{"formula": "bare TiN(100) surface", "case": "reaction Hf(MeCp)2Me2 → Hf(MeCp)Me2* + MeCp* (Hf(MeCp)2Me2 = dimethylbis(methylcyclopentadienyl)hafnium), 1.78 nm² cell", "xc": "r²SCAN+rVV10", "Bader charge of the reacting Ti atom at the transition state [e]": 1.84, "Bader charge of the reacting Hf atom at the transition state [e]": 2.21}
{"formula": "native cobalt oxide, modelled as wurtzite CoO(0001) with 5.7 bridging OH/nm²", "case": "reaction C3H9OSi* + H* → C3H10OSi at a full inhibitor layer of (dimethylamino)trimethylsilane (bound by SiMe3(NMe2) + H* → SiC3H9* + C2H7N; 2.8 per nm²), 1.40 nm² cell", "xc": "transition-state theory on HSE06-D3(BJ)//r²SCAN+rVV10", "remark": "r2SCAN+rVV10 missed its lab check on layers' densities and losses; the saddle may be that of another motion", "Arrhenius activation energy of the forward reaction (250 °C) [eV]": 1.62, "log10 of the rate constant of the forward reaction in s⁻¹ (250 °C)": -1.9, "log10 of the reverse rate constant in s⁻¹ (250 °C)": 12.2}
{"formula": "monoclinic HfO2(-111) chlorinated to 2.3 Cl/nm² at terminal sites and 6.9 Cl/nm² at bridging sites", "case": "reaction Cl* + Hf(NEtMe)4 → NEtMe* + HfCl(NEtMe)3 (Hf(NEtMe)4 = tetrakis(ethylmethylamido)hafnium), 1.31 nm² cell, gas at 10 Pa", "xc": "transition-state theory on rev-vdW-DF2//r²SCAN+rVV10", "remark": "not checked against measurements; includes the strain of a crowded layer", "Arrhenius activation energy of desorption of the gaseous product (250 °C) [eV]": 0.61, "log10 of the rate constant of desorption of the gaseous product in s⁻¹ (250 °C)": 11.6}
{"formula": "clean (111) facet of Cu", "case": "H2 adsorbed on a full inhibitor layer of isopropanol (bound by iPrOH → C3H7O* + ½ H2; 3.4 per nm²), 1.48 nm² cell", "xc": "RPBE//r²SCAN+rVV10", "remark": "r2SCAN+rVV10 missed its lab check on layers' densities and losses", "molecular adsorption energy (negative if bound) [eV]": 0.14}
{"formula": "SiOCH, modeled as methylated amorphous SiO2 with 2.8 Si-CH3 and 1.4 OH per nm²", "case": "reaction O-H* + Ru(tmm)(CO)3 → O-Ru(CO)3(tmm·H)* (Ru(tmm)(CO)3 = tricarbonyl(trimethylenemethane)ruthenium) at a full inhibitor layer of (tert-butyl)(dimethylamino)dimethylsilane (bound by SiMe2(tBu)(NMe2) + H* → SiC6H15* + C2H7N; 0.7 per nm²), 1.45 nm² cell", "xc": "r²SCAN+rVV10", "remark": "one patch of a glass that a learned potential made; the slab may have a lower form", "reacting H-C distance at the transition state [Å]": 1.51, "reacting Ru-O distance at the transition state [Å]": 2.21, "reacting O-H distance at the transition state [Å]": 1.13, "reacting Ru-C distance at the transition state [Å]": 3.34}
{"formula": "clean (110) facet of W", "case": "reaction [C3H5O]* + HfCl4 → Cl* + [C3H5O]HfCl3 at a full inhibitor layer of acetone (bound by acetone → C3H5O* + ½ H2; 4.7 per nm²), 1.48 nm² cell", "xc": "r²SCAN+rVV10", "remark": "not checked against measurements; the top may be a constrained point on the way into the layer", "transition-state energy (relative to the separated reactants) [eV]": -0.45}
{"formula": "clean (110) facet of Mo", "case": "inhibitor layer of (dimethylamino)dimethyl(3,3,3-trifluoropropyl)silane (bound by SiMe2(C2H4CF3)(NMe2) → SiC7H15NF3* + ½ H2), 1.54 nm² cell, 0.7 molecules per nm²", "xc": "r²SCAN+rVV10", "mean length of the C-Mo bonds to the surface [Å]": 2.39, "mean length of the N-Mo bonds to the surface [Å]": 2.39, "mean Bader charge of a molecule's largest adsorbed fragment [e]": -0.69, "change in the cell's dipole moment from the uninhibited surface (positive if its positive end points outward) [e Å]": 0.71}
{"formula": "clean (0001) facet of Ru", "case": "reaction CoCp2 → C10H9Co* + H* (by C-H scission; CoCp2 = bis(cyclopentadienyl)cobalt) at a full inhibitor layer of acetylacetone (enol) (bound by Hacac → C5H7O2* + ½ H2; 2.5 per nm²), less one molecule per cell,, 1.57 nm² cell", "xc": "r²SCAN+rVV10", "remark": "not checked against measurements", "transition-state energy (relative to the separated reactants) [eV]": -0.95, "activation barrier (from the adsorbed state) [eV]": 0.16, "shift of the transition-state energy by the inhibitor (inhibited less uninhibited surface, each at its best site) [eV]": 0.66, "reaction energy (from the separated reactants to the adsorbed products) [eV]": -1.39}